Simulation summary

Within transition-state theory on rev-vdW-DF2//r²SCAN+rVV10, dicobalt hexacarbonyl tert-butylacetylene adsorbed on amorphous Si3N4 with 4.3 NH2 and 4.3 NH per nm² (1.16 nm² cell) (remark: not checked against measurements; a lower, reacted state exists; one patch of a glass that a learned potential made; the slab has a lower form) is found to have an Arrhenius desorption activation energy of the intact molecule at 250 °C of 0.71 eV, a log10 k$_{des}$ (k$_{des}$ in s⁻¹) for desorption of the intact molecule at 150 °C of 10.2, a log10 k$_{des}$ (k$_{des}$ in s⁻¹) for desorption of the intact molecule at 250 °C of 11.9 and a log10 k$_{des}$ (k$_{des}$ in s⁻¹) for desorption of the intact molecule at 350 °C of 13.0.

MoCl5 adsorbed on a full inhibitor layer of octylphosphonic acid (bound by OctPO3H2 → PC8H18O3* + ½ H2; 5.4 per nm²), less one molecule per cell, on bare W(110) surface (surface cell area 1.48 nm², p = 10 Pa) was studied in transition-state theory on rev-vdW-DF2//r²SCAN+rVV10 (remark: not checked against measurements; the adsorbed precursor is ionized, so this holds only at about one per cell; the reference layer relaxed to a lower form; with estimated vibrations), where its log₁₀ of the equilibrium fractional surface coverage of the undissociated molecule at 400 °C, reactions excluded equals -3.8.

H2O adsorbed on a full inhibitor layer of pivalic acid (bound by tBuCOOH + OH* → C5H9O2* + H2O; 3.3 per nm²) on amorphous HfO2 with 6.7 OH per nm² (1.19 nm² cell) was studied in transition-state theory on optB88-vdW//r²SCAN+rVV10 (remark: r2SCAN+rVV10 missed its lab check on layers' densities and losses; includes a rearrangement of the surface; one patch of a glass that a learned potential made), where its Arrhenius desorption activation energy of the intact molecule at 250 °C equals 0.78 eV, its log10 k$_{des}$ (k$_{des}$ in s⁻¹) for desorption of the intact molecule at 150 °C equals 7.5, its log10 k$_{des}$ (k$_{des}$ in s⁻¹) for desorption of the intact molecule at 250 °C equals 9.3, its log10 k$_{des}$ (k$_{des}$ in s⁻¹) for desorption of the intact molecule at 350 °C equals 10.5 and its log10 k$_{des}$ (k$_{des}$ in s⁻¹) for desorption of the intact molecule at 450 °C equals 11.3.

The reaction Mo(MeCp)(CO)2(NO) → Mo(MeCp)(CO)(NO)* + CO (Mo(MeCp)(CO)2(NO) = dicarbonyl(methylcyclopentadienyl)(nitrosyl)molybdenum) at a full inhibitor layer of acetic acid (bound by AcOH + OH* → C2H3O2* + H2O; 3.4 per nm²), less one molecule per cell, on amorphous SiO$_{2}$ with 4.1 OH/nm² (surface cell area 1.45 nm², p = 10 Pa) was studied in transition-state theory on r²SCAN+rVV10 (remark: not checked against measurements; an unconfirmed saddle; one patch of a glass that a learned potential made; the slab has a lower form; with estimated vibrations), where its log10(r$_{net}$ / s⁻¹) per site at 150 °C, competing reactions neglected equals -15.6, its log10(r$_{net}$ / s⁻¹) per site at 250 °C, competing reactions neglected equals -13.0 and its log10(r$_{net}$ / s⁻¹) per site at 350 °C, competing reactions neglected equals -11.2.

The reaction RuO4 → RuO3* + O* at a full inhibitor layer of 1-octanethiol (bound by OctSH → C8H17S* + ½ H2; 5.7 per nm²), less one molecule per cell, on bare Ru(0001) surface (simulation cell cross-section 1.57 nm²) was studied in optB88-vdW//r²SCAN+rVV10 (remark: not checked against measurements; from a constrained structure, not a true saddle; the reference layer relaxed to a lower form), where its E$_{TS}$ relative to the separated reactants equals -3.89 eV and its change in transition-state energy on inhibition, inhibited minus uninhibited, most favourable site on each surface equals 0.67 eV.

The reaction Ru(C5H5)* + H2 → RuH* + CpH on amorphous Al2O3 with 7.2 OH per nm², carrying the product of O-H* + RuCp2 → O-Ru(C5H5)* + CpH (1.11 nm² cell, gas at 10 Pa) was studied in transition-state theory on rev-vdW-DF2//r²SCAN+rVV10 (remark: not checked against measurements; a bond of the adsorbed molecule is much longer than in the gas; a lower path may exist; one patch of a glass that a learned potential made; the slab has a lower form; with estimated vibrations), where its decadic logarithm of the rate coefficient in s⁻¹ for reaction out of the adsorbed state at 250 °C equals 1.2.

The reaction C2H2N3* + H2 → triazole + H* at a full inhibitor layer of 1,2,4-triazole (bound by triazole → C2H2N3* + ½ H2; 5.6 per nm²) on bare TiN(100) (1.78 nm² cell) was studied in RPBE//r²SCAN+rVV10 (remark: r2SCAN+rVV10 missed its lab check on layers' densities and losses; a higher saddle may lie on the way; the top comes before the co-reactant splits), where its activation barrier from the adsorbed state equals 1.40 eV and its E$_{TS}$ relative to the separated reactants equals 1.43 eV.

HfCl4 adsorbed on a full inhibitor layer of bis(dimethylamino)dimethylsilane (bound by SiMe2(NMe2)2 + H* → SiC4H12N* + C2H7N; 2.0 per nm²) on amorphous MoO$_{3}$, OH coverage 4.1 nm⁻² (native MoOx model) (simulation cell cross-section 1.46 nm²) was studied in r²SCAN+rVV10 (remark: not checked against measurements; one patch of a glass that a learned potential made), where its molecular adsorption energy, E(surface + molecule) − E(surface) − E(molecule) equals -1.15 eV.

Within r²SCAN+rVV10, H2 adsorbed on Cu2O(100) with 5.6 bridging OH per nm² (a model of copper's native oxide), carrying the product of O-H* + Ru(dmpd)2 → O-Ru(dmpd)* + Hdmpd (simulation cell cross-section 1.43 nm²) (remark: not checked against measurements; a bond of the adsorbed molecule is much longer than in the gas; the precursor's own reaction is doubtful; the reference surface relaxed to a lower form) is found to have a molecular adsorption energy, E(surface + molecule) − E(surface) − E(molecule) of -0.22 eV.

The reaction [C6H6N]* + HfCp2Me2 → Me* + [C6H6N]Hf(C5H5)2Me (HfCp2Me2 = bis(cyclopentadienyl)dimethylhafnium) at a full inhibitor layer of aniline (bound by aniline → C6H6N* + ½ H2; 5.4 per nm²), less one molecule per cell, on bare Cu(111) surface (simulation cell cross-section 1.48 nm²) was studied in r²SCAN+rVV10 (remark: not checked against measurements; a surface atom is drawn up, over an unknown barrier; an inhibitor lifts off the surface, over an unknown barrier; from a constrained structure, not a true saddle), where its E$_{TS}$ relative to the separated reactants equals 1.17 eV and its activation barrier from the adsorbed state equals 1.73 eV.

The reaction [O]* + Mo(CO)6 → [O]Mo(CO)5* + CO at a full inhibitor layer of acetic acid (bound by AcOH → C2H3O* + O* + ½ H2; 3.9 per nm²) on bare Mo(110) surface (surface cell area 1.54 nm², p = 10 Pa) was studied in transition-state theory on r²SCAN+rVV10 (remark: not checked against measurements; from a constrained structure, not a true saddle; the top may be a constrained point on the way into the layer; with estimated vibrations), where its k$_{B}$ T² d ln k/dT for the reaction from the adsorbed state at 250 °C equals 0.84 eV, its log10 of the prefactor of the reaction from the adsorbed state in s⁻¹ at 250 °C equals 9.0, its decadic logarithm of the rate coefficient in s⁻¹ for reaction out of the adsorbed state at 250 °C equals 0.9, its log10 of the reverse rate constant in s⁻¹ at 250 °C equals 0.6 and its decadic logarithm of the reaction probability per incident molecule at 250 °C equals -11.1.

The reaction C5H13O3Si* + H2O → C5H14O3Si + OH* at a full inhibitor layer of trimethoxy(propyl)silane (bound by Si(nPr)(OMe)3 + H* → SiC5H13O2* + CH4O; 2.0 per nm²) on amorphous WO$_{3}$ with an OH density of 4.1 nm⁻², as a model of native W oxide (simulation cell cross-section 1.46 nm²) was studied in r²SCAN+rVV10 (remark: one patch of a glass that a learned potential made), where its q$_{Bader}$ of the reacting W atom at the transition state equals 3.16 e and its q$_{Bader}$ of the reacting H atom at the transition state equals 0.64 e.